AlB3N4 [No. 44], P = 3 GPa; LDA; computed smallest direct gap 2.585 eV
In2SbBi [No. 99]; PBE+D3(BJ); density of electronic states g(E) within roughly 0.2 eV on either side of the Fermi level 0.274 states/eV per atom; mean Fermi speed 6.511 10⁵ m/s